Computed values

Within HISS, N3≡Ga• + OH near the polar-face SiO$_2$/GaN interface (0.6 Å into the GaN from interface 1, the Ga face, (0001), of GaN against SiO2) (remark: one site in one model; shallow levels aren't counted; a lower structure may be missing; the passivant also bonds to other atoms; its depth differs with its charge) is found to have a stable charge with the Fermi level at the VBM of GaN of 2 e and a stable charge with the Fermi level at the CBM of GaN of 0.00 e. Within HISS, N3≡Ga• + SH near the polar-face Si$_3$N$_4$/GaN interface (0.6 Å into the GaN from interface 1, the Ga face, (0001), of GaN against Si3N4) (remark: one site in one model; shallow levels aren't counted; a lower structure may be missing; the passivant also bonds to other atoms; a nearby site is lower; a lower state of another sort isn't counted; the defect moves or rebonds away from this site; the carrier is trapped on other atoms nearby; its depth differs with its charge) is found to have a stable charge with the Fermi level at the VBM of GaN of 1 e and a stable charge with the Fermi level at the CBM of GaN of 0.00 e. a Ga vacancy near the interface of Al2SiO5 on GaN(0001) (6.1 Å into the GaN from interface 1, the Ga face, (0001), of GaN against Al2SiO5, at a site bonded to 4 N) was studied in HISS (remark: one site in one model; shallow levels aren't counted; the defect moves or rebonds away from this site; a broken-symmetry spin state), where its stable charge with the Fermi level at the VBM of GaN equals 4 e and its stable charge with the Fermi level at the CBM of GaN equals -3 e. Within DFT (r2SCAN), C on Ga's site near the interface of Al2O3 on GaN(0001) (3.3 Å into the GaN from interface 1, the Ga face, (0001), of GaN against Al2O3) (remark: one site in one model; shallow levels aren't counted; includes a wider rearrangement of the stack) is found to have a stable charge with the Fermi level at the VBM of GaN of 4 e and a stable charge with the Fermi level at the CBM of GaN of 1 e.